Calculated properties

crystal & symmetry & theory & result \\
\hline
LiSr$_2$Si$_3$ & Fddd, orthorhombic & DFT-r2SCAN & second-order elastic constant C$_{11}$ 118 GPa; second-order elastic constant C$_{12}$ 25.1 GPa; second-order elastic constant C$_{13}$ 19.3 GPa; second-order elastic constant C$_{22}$ 115 GPa; second-order elastic constant C$_{23}$ 19.3 GPa; second-order elastic constant C$_{33}$ 77.6 GPa \\
Mg8CoGa2 & C2/m & DFT-r2SCAN & net magnetization 0.0 Bohr magnetons per atom \\
Ba$_2$Pb$_2$YCu$_3$O$_8$ & P222$_1$, orthorhombic & DFT-r2SCAN & mean atomic volume 15 Å³/atom \\
RbCrP$_2$O$_7$ & P2$_1$/c, monoclinic & r2SCAN+U & second-order elastic constant C$_{44}$ 33.1 GPa; second-order elastic constant C$_{55}$ 41.1 GPa; second-order elastic constant C$_{66}$ 77.3 GPa; second-order elastic constant C$_{15}$ 0.0 GPa; second-order elastic constant C$_{25}$ 6.1 GPa; second-order elastic constant C$_{35}$ -0.1 GPa \\
BeGaAlSe$_4$ & I$\bar{4}$, tetragonal & DFT-r2SCAN & magnitude of C$_Q$(Ga) 4.91 MHz; highest nuclear quadrupole resonance frequency of gallium 2.46 MHz; V$_{zz}$ at the Al nucleus 0.60 ×10²¹ V/m²; (V$_{xx}$ − V$_{yy}$)/V$_{zz}$ at the Al site 0.00; magnitude of C$_Q$(Al) 2.13 MHz; highest nuclear quadrupole resonance frequency of aluminum 0.639 MHz \\
CrRhIr & I4mm & DFT-r2SCAN & mean atomic volume 14 Å³/atom \\
Ti$_2$Ni$_9$Si & P4/mmm, tetragonal & DFT-r2SCAN & number of electrons in occupied 3d states per Ti atom 3.0; centroid of the occupied Ti 3d PDOS (E$_F$ = 0) -2.99 eV; number of electrons in occupied 3d states per Ni atom 8.9; centroid of the occupied Ni 3d PDOS (E$_F$ = 0) -2.31 eV; number of electrons in occupied 3p states per Si atom 3.1; centroid of the occupied Si 3p PDOS (E$_F$ = 0) -5.23 eV \\
NaCePdSe$_3$ & P2$_1$/m, monoclinic & r2SCAN+rVV10 & resistivity–mean free path product along the worst axis 604 ×10⁻¹⁶ Ω m² \\
CoRh$_2$Te$_4$ & C2/m, monoclinic & DFT-r2SCAN & g(E$_F$) 0.26 per eV per atom \\
CuC$_6$O$_4$N$_8$H$_4$ & P$\bar{1}$, triclinic & r2SCAN+rVV10 & mean Bader effective charge Q$_B$ of Cu 1.25 e; mean Bader effective charge Q$_B$ of C 0.98 e; mean Bader effective charge Q$_B$ of O -0.53 e; mean Bader effective charge Q$_B$ of N -0.70 e; mean Bader effective charge Q$_B$ of H 0.14 e \\
Ti$_3$Ni$_{12}$Ga & P$\bar{6}$m2, hexagonal & DFT-r2SCAN & spontaneous magnetization 0.036 T; spin polarization at E$_F$ -74 % \\
TlCuTiSe$_3$ & P2$_1$/m, monoclinic & DFT-r2SCAN & V$_{zz}$ at the Tl nucleus 8.79 ×10²¹ V/m²; (V$_{xx}$ − V$_{yy}$)/V$_{zz}$ at the Tl site 0.51; V$_{zz}$ at the Cu nucleus 1.45 ×10²¹ V/m²; (V$_{xx}$ − V$_{yy}$)/V$_{zz}$ at the Cu site 0.05; magnitude of C$_Q$(Cu) 7.71 MHz; highest nuclear quadrupole resonance frequency of copper 3.86 MHz \\
Cu$_2$GaCl$_6$ & C2/m, monoclinic & r2SCAN+U+rVV10 & mean atoms-in-molecules (AIM) basin volume for Cu 13.2 Å^3; mean atoms-in-molecules (AIM) basin volume for Ga 10.7 Å^3; mean atoms-in-molecules (AIM) basin volume for Cl 29.7 Å^3 \\
Cs$_3$Ge$_2$Cl$_7$ & I4/mmm, tetragonal & r2SCAN+rVV10 & mean atoms-in-molecules (AIM) basin volume for Cs 37.8 Å^3; mean atoms-in-molecules (AIM) basin volume for Ge 15.5 Å^3; mean atoms-in-molecules (AIM) basin volume for Cl 31.6 Å^3 \\
ZnCr3(SO4)6 & R3 & r2SCAN+U & g(E$_F$) 0.20 per eV per atom \\
EuCo$_3$O$_6$ & C2/m, monoclinic & r2SCAN+U & net magnetization 0.6 Bohr magnetons per atom \\
Ag$_8$TeSe$_2$ & Cm, monoclinic & DFT-r2SCAN & nearest-neighbour bond length d(Ag–Se) 2.65 Å; shortest Ag–Ag bond length 2.78 Å; nearest-neighbour bond length d(Ag–Te) 2.92 Å \\
CdSiTeO$_6$ & P$\bar{3}$1c, trigonal & r2SCAN shifted to the HSE06 gap & zero-frequency electronic refractive index 1.86; electronic dielectric constant 3.47; refractive index at 589 nm 1.89; zero-frequency electronic birefringence Δn(0) 0.073; birefringence value (Δn) at λ = 589 nm 0.077; Abbe number V$_d$ 45 \\
ordered Hf$_{0.25}$Ti$_{0.75}$Sb$_{0.5}$As$_{0.5}$ & P3m1, trigonal & DFT-r2SCAN & mean atoms-in-molecules (AIM) basin volume for Hf 14.8 Å^3; mean atoms-in-molecules (AIM) basin volume for Ti 11.0 Å^3; mean atoms-in-molecules (AIM) basin volume for Sb 30.2 Å^3; mean atoms-in-molecules (AIM) basin volume for As 24.9 Å^3 \\
Y$_3$Pd$_3$InAl$_2$ & Amm2, orthorhombic & DFT-r2SCAN & second-order elastic constant C$_{44}$ 34.3 GPa; second-order elastic constant C$_{55}$ 48.4 GPa; second-order elastic constant C$_{66}$ 50.0 GPa \\
CaCu$_5$Ge$_2$ & Immm, orthorhombic & DFT-r2SCAN & formation energy from the elements -0.2 eV atom⁻¹ \\
Cu$_2$Zn$_6$Al & C2/m, monoclinic & DFT-r2SCAN & real part ε$_1$ of the complex permittivity for 633 nm light -15; imaginary part of the relative permittivity at 633 nm 27 \\
Pb$_2$CdO$_2$F$_2$ & C2/m, monoclinic & r2SCAN+rVV10 & ΔE$_{hull}$ 28 meV atom⁻¹; cohesive energy 3.97 eV atom⁻¹; crystallographic density D$_x$ 8.13 g/cm³; DFT+SOC formation energy -1.746 eV atom⁻¹ \\
Ca$_{11}$GaP$_9$ & Iba2, orthorhombic & DFT-r2SCAN & mean atoms-in-molecules (AIM) basin volume for Ca 14.2 Å^3; mean atoms-in-molecules (AIM) basin volume for Ga 15.7 Å^3; mean atoms-in-molecules (AIM) basin volume for P 34.2 Å^3 \\
La$_3$Pd$_7$B$_2$ & R$\bar{3}$m, rhombohedral & DFT-r2SCAN & mean atomic volume 17 Å³/atom \\
NaYSe$_2$ & R$\bar{3}$m, rhombohedral & r2SCAN+rVV10 & V$_{zz}$ at the Na nucleus -0.087 ×10²¹ V/m²; (V$_{xx}$ − V$_{yy}$)/V$_{zz}$ at the Na site 0.00; magnitude of C$_Q$(Na) 0.220 MHz; highest nuclear quadrupole resonance frequency of sodium 0.110 MHz; V$_{zz}$ at the Y nucleus 0.68 ×10²¹ V/m²; (V$_{xx}$ − V$_{yy}$)/V$_{zz}$ at the Y site 0.00 \\
Y2MgSn2 & P4/mbm & DFT-r2SCAN & formation energy from the elements -0.7 eV atom⁻¹ \\
C$_9$H$_{13}$Cl$_3$N$_2$O & P$\bar{1}$, triclinic & r2SCAN+rVV10 & ΔE$_{hull}$ 263 meV atom⁻¹; cohesive energy 4.38 eV atom⁻¹; crystallographic density D$_x$ 1.47 g/cm³ \\
RhSnIrO$_6$ & P4$_2$nm, tetragonal & DFT-r2SCAN & Rh 4d projected DOS at the Fermi level (states/eV per Rh atom) 0.29; Sn 5s projected DOS at the Fermi level (states/eV per Sn atom) 0.009; Sn 5p projected DOS at the Fermi level (states/eV per Sn atom) 0.009; Ir 5d projected DOS at the Fermi level (states/eV per Ir atom) 0.43; O 2p projected DOS at the Fermi level (states/eV per O atom) 0.10 \\
Hf$_2$TaCo$_2$ & Immm, orthorhombic & DFT-r2SCAN & intensity reflection coefficient at 450 nm 56 %; intensity reflection coefficient at 550 nm 60 %; intensity reflection coefficient at 633 nm 59 %; intensity reflection coefficient at 650 nm 60 % \\
Ca2Ga3Al & Cm & DFT-r2SCAN & formation energy from the elements -0.5 eV atom⁻¹ \\
C$_4$H$_6$BF$_4$LiO$_2$ & P2$_1$2$_1$2$_1$, orthorhombic & r2SCAN+rVV10 & nearest-neighbour bond length d(H–C) 1.08 Å; nearest-neighbour bond length d(C–O) 1.22 Å; nearest-neighbour bond length d(B–F) 1.37 Å; nearest-neighbour bond length d(Li–O) 1.86 Å \\